First-principles data

Calculations on an In atom (bonded to 4 O; to 5 O without the defect; 2.56 Å from the defect) at interstitial H (charge -1; as H on metal; nearest metals Zn at 1.6 Å, Zn at 1.8 Å, In at 2.6 Å, Ga at 3.1 Å and Ga at 3.4 Å) in a-In–Ga–Zn–O with cation ratio In:Ga:Zn = 2:3:1 with LAK on r2SCAN geometries (remark: such values missed their lab check, which had only other elements; a learned potential made the glass; usually not the lowest form at this charge; includes a lasting rearrangement of the glass) yield a quadrupole coupling C_Q of ¹¹⁵In of 355 MHz. Calculations on an In atom (bonded to 5 O; to 6 O without the defect; 3.53 Å from the defect) at interstitial H (charge +1; as a hydroxyl; nearest metals Zn at 2.5 Å, In at 2.7 Å, Zn at 2.7 Å, In at 2.8 Å and In at 3.5 Å) in a-In–Ga–Zn–O with cation ratio In:Ga:Zn = 2:1:2 with LAK on r2SCAN geometries (remark: such values missed their lab check, which had only other elements; a learned potential made the glass; includes a lasting rearrangement of the glass; the sign means little, as η is near 1) yield a quadrupole coupling C_Q of ¹¹⁵In of 330 MHz.